Calculated properties

| crystal | symmetry | system | theory | computed Eg [eV] | measured |
|---|---|---|---|---|---|
| AlKSeTe | P2_1 | - | DSH | 3.88 | - |
| Ag2ZnSiS4 | Pc | +1.5% uniaxial strain along [010] | HSE | 2.96 | unstrained Ag2ZnSiS4 (monoclinic, Pc): band gap 3.28 eV (direct) |